Computed values

crystal, symmetry, method, remark, result, experiment
Mo-Co-Rh compound MoCo₂Rh, Cmcm, r2SCAN, "metallic, and in good metals electrons carry most of the heat", "ratio of bulk modulus to shear modulus 2.04; longitudinal wave velocity 6.20 km/s; shear sound velocity 3.38 km/s; average elastic wave velocity vm 3.77 km/s; θD 483 K; κL,min 1.3 W/m-K", -
Y-Au-Al compound Y₂Au₂Al, P4/mbm, r2SCAN, -, real part of the dielectric function at 633 nm -9.8; imaginary part of the dielectric function at 633 nm 12, -
iron tin fluoride (FeSnF₄), P2₁/c, HSE06, -, calculated direct band gap 3.05 eV; calculated energy gap including spin-orbit interaction 2.90 eV, -
zirconium vanadium chloride (ZrVCl₆), P-31c, r2SCAN+U+rVV10, -, nearest-neighbour bond length d(Zr–Cl) 2.48 Å; nearest-neighbour bond length d(V–Cl) 2.49 Å, -
BaCdSbI, R-3m, r2SCAN+rVV10, -, electron effective mass m* 0.11 m_0, -
NaCuZrSeS₂, Cmcm, HSE06, -, calculated direct band gap 1.10 eV; calculated energy gap including spin-orbit interaction 1.10 eV, -
RbLuZnS3, Cmcm, r2SCAN+rVV10, -, convex hull distance ΔE_hull 2 meV atom⁻¹; cohesion energy 4.46 eV per atom; mass density 4.80 g/cm^3, -
molybdenum oxide (MoO₃), Pc, r2SCAN+rVV10, -, ΔHf -2.1 eV per atom, "MoO3 (orthorhombic MoO3 type, Pnma): formation enthalpy -180.3 kcal/mol, or -1.955 eV/atom (298 K)"